First-principles data

Within TASK, Ra3SrO4 (space group Cmmm) (remark: doubtful) is found to have an orientationally averaged effective hole mass (harmonic average) of 0.898 m₀.
Within r²SCAN+D3(BJ)-ATM, rhombohedral Na₂LiInBr₆ (space group R3, no. 146) (remark: doubtful) is found to have an orientationally averaged effective hole mass (harmonic average) of 1.633 m₀.
Within r²SCAN, rhombohedral Li₄SrAs₂ (space group R3̄m, no. 166) is found to have an orientationally averaged effective hole mass (harmonic average) of 0.395 m₀.
Within r²SCAN+rVV10, orthorhombic Li₂Pd₃O₄ (space group Immm, no. 71) is found to have an orientationally averaged effective hole mass (harmonic average) of 0.640 m₀.
rhombohedral Ca₃Nb₂O₈ (space group R3̄m, no. 166) was studied in r²SCAN+rVV10 (remark: doubtful), where its orientationally averaged effective hole mass (harmonic average) equals 1.875 m₀.
monoclinic Sn₃PbCl₈ (space group Cm, no. 8) was studied in mBJ, where its orientationally averaged effective hole mass (harmonic average) equals 2.093 m₀.
trigonal ordered LiBa₀.₅Sr₀.₅Sb (space group P3̄m1, no. 164) was studied in r²SCAN, where its orientationally averaged effective hole mass (harmonic average) equals 0.235 m₀.
Rb2Ra2O3 (space group C2/m) was studied in GGA-PBEsol (remark: doubtful), where its orientationally averaged effective hole mass (harmonic average) equals 1.910 m₀.